First-principles data

| Formula | Space group | Method | Volumetric mass density [g/cc] | Formation energy ΔEcp relative to the most competing phases [meV atom⁻¹] | Cohesion energy [eV/atom] |
|---|---|---|---|---|---|
| Ca₂Be(SO₄)F₄ | Amm2, orthorhombic | r2SCAN+rVV10 | 2.98 | 10 | 5.38 |